Simulation summary

## film of monoclinic ZrTe3 (001) on monoclinic HfO2 (111)
r2SCAN+rVV10 with HSE06 band edges results
remark: this method failed a lab check: a barrier's change between two metals on one substrate
electron barrier height: 3.28 eV
hole barrier height: 2.39 eV

## Nb(110) on LiTaO3(10−10) (lithium niobate structure)
r2SCAN+rVV10 results
film–substrate separation: 1.43 Å

## film of tetragonal RuO2 (101) on orthorhombic AlTaO4 (001), fit 2
r2SCAN+rVV10 results
remark: this method failed a lab check: work of separation
ideal work of separation (W_sep): 2.77 J/m2

## SnS2 on WSSe
r2SCAN+rVV10 with HSE06 band edges results
conduction band lineup (SnS2 measured from WSSe): -1.56 eV

## hexagonal BN (0001)/cubic PbS (100) heterojunction
r2SCAN+rVV10 with HSE06 band edges results
valence band lineup (BN measured from PbS): -2.28 eV
conduction band lineup (BN measured from PbS): 2.80 eV

## tetragonal YRu2Si2 (yttrium ruthenium silicide) in I4/mmm, No. 139
DFT (PBEsol) results
D_calc: 7.09 g cm⁻³
E_hull (compound itself excluded from the hull): -133 meV atom⁻¹
Fermi-level density of states: 0.49 per eV per atom

## P63mc AlN(0001)A on Fm-3m HfO2(111)
r2SCAN+rVV10 results
shortest film–substrate distance: 1.81 Å

## film of hexagonal MoC (10-10) on tetragonal SnO2 (110)
r2SCAN+rVV10 results
remark: this method failed a lab check: work of separation
ideal work of separation (W_sep): 1.61 J/m2

## hexagonal Hf6PtAlSb (hafnium platinum aluminum antimonide) in P-6, No. 174, (12-30) face
r2SCAN meta-GGA results
E_surf: 2.0 J/m2

## rhombohedral Al2O3 (01-12)/cubic Na2Te (110) heterojunction
r2SCAN+rVV10 with HSE06 band edges results
valence band lineup (Al2O3 measured from Na2Te): -3.02 eV
conduction band lineup (Al2O3 measured from Na2Te): 2.45 eV

## film of cubic NdSb (100) on cubic BaSnO3 (100)
r2SCAN+rVV10 results
remark: this method failed a lab check: work of separation
ideal work of separation (W_sep): 1.33 J/m2

## Fm-3m LaTe(100) on Ia-3 Sc2O3(100)
r2SCAN+rVV10 results
remark: this method failed a lab check: work of separation
ideal work of separation (W_sep): 1.48 J/m2

## film of cubic HfIr3 (110) on cubic ZnS (110)
r2SCAN+rVV10 results
remark: this method failed a lab check: work of separation
ideal work of separation (W_sep): 2.58 J/m2

## cubic K2S (110)/orthorhombic CsS (101) heterojunction, fit 2
r2SCAN+rVV10 with HSE06 band edges results
valence band lineup (K2S measured from CsS): -0.277 eV
conduction band lineup (K2S measured from CsS): 0.375 eV

## film of cubic BaZrO3 (100) on cubic Ge (100)
r2SCAN+rVV10 results
shortest film–substrate distance: 2.02 Å
interface dipole (ID): -4.03 eV

## orthorhombic Y3TaO7 (100)/tetragonal CuAlS2 (110) heterojunction
r2SCAN+rVV10 with HSE06 band edges results
valence band lineup (Y3TaO7 measured from CuAlS2): -1.29 eV
conduction band lineup (Y3TaO7 measured from CuAlS2): 0.644 eV